Simulation summary

| Formula | Symmetry | System | observed | Functional | Remark | Result |
|---|---|---|---|---|---|---|
| La2Pt6Ge | C2/m | - | - | r2SCAN meta-GGA | - | elastic tensor component C44 34.4 GPa; elastic tensor component C55 35.9 GPa; elastic tensor component C66 62.5 GPa; elastic tensor component C15 9.5 GPa; elastic tensor component C25 -8.2 GPa; elastic tensor component C35 8.6 GPa |
| Ba3SrNi | Pm-3m | - | - | r2SCAN meta-GGA | - | volume per atom 50 Å³ per atom |
| Hf5FeRh4 | P4/mmm, #123 | - | - | r2SCAN meta-GGA | - | fractional change in magnetic moment per fractional change in volume 2.49; modulus of hydrostatic compression 173 GPa |
| CrPd6Te | P4/mmm, #123 | - | - | r2SCAN+SOC | - | magnetocrystalline anisotropy constant -0.71 MJ/m³; magnetocrystalline anisotropy (MCA) -0.56 meV per magnetic atom |
| YScGeSe | R3m, #160 | - | - | r2SCAN meta-GGA | - | interband contribution to ε2 at 0.5 eV 11; interband contribution to ε2 at 0.75 eV 13; interband contribution to ε2 at 1 eV 13; interband contribution to ε2 at 1.25 eV 15; interband contribution to ε2 at 1.5 eV 14; interband contribution to ε2 at 2 eV 12 |
| Mg3Rh3CuZn2 | P-62m, #189 | - | - | r2SCAN meta-GGA | - | Rh 4d partial density of states at the Fermi level per eV per Rh atom 0.41; Cu 3d partial density of states at the Fermi level per eV per Cu atom 0.066; Zn 3d partial density of states at the Fermi level per eV per Zn atom 0.007 |
| Mg6Rh5Sn | Immm, #71 | tin-119 Mössbauer spectra | - | r2SCAN meta-GGA | - | isomer shift (IS) at the Sn site relative to CaSnO3 or SnO2 1.77 mm/s; electric quadrupole splitting at the tin nucleus -1.08 mm/s; principal EFG component Vzz at the Sn site 12.8 ×10²¹ V/m²; quadrupole asymmetry parameter for tin 0.34 |
| Y4CI5 | C2/m | - | - | r2SCAN+rVV10 | metallic, and in good metals electrons carry most of the heat | bulk/shear modulus ratio 1.37; longitudinal wave velocity 3.38 km/s; S-wave velocity VS 2.06 km/s; Debye sound velocity vD 2.27 km/s; θ_Debye 217 K; κL,min 0.43 W m-1 K-1 |
| SrCu4Sb2 | R-3m, #166 | - | - | r2SCAN meta-GGA | - | volume per atom 19 Å³ per atom |
| CaAg2PuS4 | I-4m2, #119 | - | - | r2SCAN meta-GGA | - | average Bader volume per Ag atom 19.6 Å³; average Bader volume per Ca atom 12.6 Å³; average Bader volume per Pu atom 19.0 Å³; average Bader volume per S atom 25.8 Å³ |
| SrAgSbTe3 | P21/m, #11 | - | - | r2SCAN+rVV10 | - | calculated minimum vertical gap between the valence and conduction bands 0.91 eV; calculated SOC-corrected band gap 0.62 eV |
| SnNbSe2 | P63/mmc, #194 | - | - | r2SCAN meta-GGA | - | reflectance at 450 nm 42 %; reflectance at 550 nm 39 %; reflectance at 633 nm 44 %; reflectance at 650 nm 45 % |
| orthoferrite YbFeO3 | Pnma | - | - | r2SCAN+U | - | principal EFG component Vzz at the Fe site -1.32 ×10²¹ V/m²; quadrupole asymmetry parameter for iron 0.83 |
| Cs4CaGe3Br12 | Im-3m, #229 | - | - | r2SCAN+rVV10 | - | occupied Br 4p band center relative to the valence band maximum -2.64 eV |
| Rb4K2Hg2O | C2/m | - | - | r2SCAN meta-GGA | - | volume per atom 46 Å³ per atom |
| Ta2Mn4Al3C3 | C2/c, #15 | - | - | r2SCAN meta-GGA | - | average Bader volume per Ta atom 14.5 Å³; average Bader volume per Mn atom 12.3 Å³; average Bader volume per Al atom 11.7 Å³; average Bader volume per C atom 9.8 Å³ |
| Ca6Cu2Si7 | C2/m, #12 | - | - | r2SCAN meta-GGA | - | DOS at the Fermi level 0.29 per eV per atom |
| Rh6Sn4B | P63/mmc, #194 | - | - | r2SCAN meta-GGA | - | rigidity modulus 76.7 GPa; modulus of elasticity 199 GPa; lateral contraction ratio ν 0.30; ρ_calc 9.76 g/cm^3; modulus of hydrostatic compression 163 GPa; A^U 0.18 |
| ordered WTe0.5S1.5 | P-6m2, #187 | - | - | HSE06 hybrid DFT | - | calculated minimum vertical gap between the valence and conduction bands 0.69 eV; calculated SOC-corrected band gap 0.24 eV; calculated spin-orbit-corrected direct band-gap energy 0.44 eV |
| ScV4Mn5 | P4/mmm, #123 | - | - | r2SCAN meta-GGA | - | minimum V–Mn interatomic distance 2.53 angstrom; minimum Sc–Mn interatomic distance 2.97 angstrom |
| CsKPbF6 | P312, #149 | - | - | r2SCAN meta-GGA | - | electron DOS mass mde 1.4 m_e; effective density of states at the conduction band edge at 300 K 4.3e+19 cm⁻³; energy distance from the lowest conduction band to the next 4.07 eV; effective mass of holes 13 m_e; DOS effective mass m*_DOS (holes) 17 m_e; effective density of states for holes at T = 300 K 1.8e+21 cm⁻³ |
| Ni2AgZn9 | P4/mmm, #123 | - | - | r2SCAN meta-GGA | - | mean Bader charge on nickel atoms -0.29 e; mean Bader charge on silver atoms -0.37 e; mean Bader charge on zinc atoms 0.11 e |
| Ag6ReBr12 | R-3, #148 | - | - | r2SCAN+rVV10 | - | formation enthalpy -0.4 eV per atom |
| Ca2Sn | P63/mmc | - | Ca2Sn (Pnma): band gap = 0.9 eV (298 K, from conductivity slope or optical absorption edge, not stated which) | HSE06 hybrid DFT | - | calculated energy gap 0.0 eV |
| La2PuO6 | Immm, #71 | - | - | r2SCAN meta-GGA | - | volume per atom 14 Å³ per atom |
| Sr2Cu5Zn5 | Pmmm, #47 | - | - | r2SCAN meta-GGA | - | formation enthalpy -0.2 eV per atom |
| Sn6Te3Se2S | C2/m, #12 | - | - | r2SCAN+rVV10 | - | occupied Te 5p band center relative to the Fermi level -3.38 eV; number of electrons in occupied 4p states per Se atom 4.5; occupied Se 4p band center relative to the Fermi level -3.74 eV; number of electrons in occupied 3p states per S atom 4.6; occupied S 3p band center relative to the Fermi level -3.89 eV |
| MgMn2GaO6 | P1, #1 | - | - | r2SCAN+U | - | minimum Mn–O interatomic distance 1.86 angstrom; minimum Ga–O interatomic distance 1.89 angstrom; minimum Mg–O interatomic distance 1.99 angstrom |
| Ho2Ni12As7 | P-6 | - | - | r2SCAN meta-GGA | - | Ho 5d partial density of states at the Fermi level per eV per Ho atom 0.47; Ni 3d partial density of states at the Fermi level per eV per Ni atom 0.60; As 4s partial density of states at the Fermi level per eV per As atom 0.023; As 4p partial density of states at the Fermi level per eV per As atom 0.29 |
| YPt5Si | P4/mmm, #123 | - | - | r2SCAN meta-GGA | - | reflectance at 450 nm 62 %; reflectance at 550 nm 56 %; reflectance at 633 nm 56 %; reflectance at 650 nm 56 % |
| CeYO2S | P3m1 | - | - | r2SCAN meta-GGA | - | formation enthalpy -3.4 eV per atom |
| KAgZrSeS2 | P21/m, #11 | - | - | r2SCAN shifted to the HSE06 gap | - | calculated offset of the absorption onset above the band gap 0.94 eV; direct optical absorption onset E_onset at 10 μm⁻¹ 2.62 eV; α_dir(589 nm) 1.6 per μm; ideal solar cell efficiency for a 0.5 μm thick absorber with direct absorption only 15.5 % |